Y2ZrNiCu2Al3 (space group Amm2) by r²SCAN → electron-phonon interaction constant lambda 0.542, electron mean free path λ (300 K) 3.331 nm
NbVRe2 (space group Fm-3m) by GGA-PBEsol (remark: doubtful: two programs disagree under PBEsol) → electron-phonon interaction constant lambda 0.207
WV (space group Pm-3m) by GGA-PBEsol → electron-phonon interaction constant lambda 0.417, electron mean free path λ (300 K) 10.66 nm
Sr2Al3Ge (space group Pmm2) by r²SCAN → electron-phonon interaction constant lambda 0.319, electron mean free path λ (300 K) 7.625 nm
VMo (space group Fd-3m) by r²SCAN → electron-phonon interaction constant lambda 0.389, electron mean free path λ (300 K) 8.978 nm
InAg2Mg (space group Fm-3m) by GGA-PBEsol → electron-phonon interaction constant lambda 0.324, electron mean free path λ (300 K) 21.52 nm
ZnAu2Ba2 (space group Immm), fixed Ba2Rh2Zn cell by GGA-PBEsol → electron-phonon interaction constant lambda 0.486, electron mean free path λ (300 K) 5.295 nm
MgCoRuTa (space group F-43m) by r²SCAN (remark: doubtful) → electron-phonon interaction constant lambda 0.038, electron mean free path λ (300 K) 53.94 nm
CoPdO2 delafossite, +2.4% shear deformation between [11-20] and [0001] by r²SCAN → electron-phonon interaction constant lambda 0.061, electron mean free path λ (300 K) 49.03 nm
YPt2Ag3 (space group Imm2) by r²SCAN → electron-phonon interaction constant lambda 0.305, electron mean free path λ (300 K) 9.057 nm
InZnScY (space group F-43m) by GGA-PBEsol (remark: doubtful) → electron-phonon interaction constant lambda 0.237
MgSr2Ba (space group Fm-3m) by GGA-PBEsol (remark: doubtful: two programs disagree under PBEsol) → electron-phonon interaction constant lambda 0.334
RhPt (space group Pmmn) by r²SCAN → electron-phonon interaction constant lambda 0.517, electron mean free path λ (300 K) 4.824 nm
TaTi3C4 (space group Cmmm) by r²SCAN → electron-phonon interaction constant lambda 0.380, electron mean free path λ (300 K) 9.666 nm
ZnPtY2 (space group Amm2) by r²SCAN → electron-phonon interaction constant lambda 0.467, electron mean free path λ (300 K) 4.822 nm
AgPtY (space group Cmcm) by r²SCAN → electron-phonon interaction constant lambda 0.237, electron mean free path λ (300 K) 13.02 nm
Nb3MoCN2 (space group Immm) by r²SCAN → electron-phonon interaction constant lambda 1.140, electron mean free path λ (300 K) 3.084 nm
VTaC (space group P21/m) by r²SCAN → electron-phonon interaction constant lambda 0.196, electron mean free path λ (300 K) 11.23 nm
MoTi2 (space group C2/m) by GGA-PBEsol → electron-phonon interaction constant lambda 1.077, electron mean free path λ (300 K) 1.781 nm
Al4CuNi2Co (space group Pmmm) by r²SCAN → electron-phonon interaction constant lambda 0.307, electron mean free path λ (300 K) 11.44 nm
Ca2AlSi (space group Amm2), on the lattice of Ca2GaSi by r²SCAN → electron-phonon interaction constant lambda 0.193, electron mean free path λ (300 K) 10.35 nm
Al2Nb (space group Pmmn) by GGA-PBEsol → electron-phonon interaction constant lambda 0.513, electron mean free path λ (300 K) 5.942 nm
Ir2Ta (space group Cmcm) by r²SCAN → electron-phonon interaction constant lambda 0.588, electron mean free path λ (300 K) 4.203 nm
AgY (space group Pm-3m) by GGA-PBEsol (remark: doubtful: two programs disagree under PBEsol) → electron-phonon interaction constant lambda 0.321
Mo3Zn (space group Pm-3n) by GGA-PBEsol → electron-phonon interaction constant lambda 0.629, electron mean free path λ (300 K) 2.167 nm
Nb2WTaC4 (space group Pmm2) by r²SCAN → electron-phonon interaction constant lambda 1.100, electron mean free path λ (300 K) 1.925 nm
Zr2Hf2CN3 (space group Pmm2), fixed Hf2Ti2CN3 cell by r²SCAN → electron-phonon interaction constant lambda 0.539, electron mean free path λ (300 K) 8.746 nm
Cd2LaMg (space group Fm-3m) by r²SCAN → electron-phonon interaction constant lambda 0.324, electron mean free path λ (300 K) 9.888 nm
PdTi3 (space group Pm-3n) by r²SCAN → electron-phonon interaction constant lambda 0.762, electron mean free path λ (300 K) 1.515 nm
Co2MoNb (space group Cmmm) by r²SCAN → electron-phonon interaction constant lambda 0.668, electron mean free path λ (300 K) 4.818 nm
Ir2Ru (space group Cmcm) by GGA-PBEsol → electron-phonon interaction constant lambda 0.534, electron mean free path λ (300 K) 5.448 nm
MoWHfTa (space group F-43m), fixed TaNbWMo cell by r²SCAN → electron-phonon interaction constant lambda 0.674, electron mean free path λ (300 K) 5.353 nm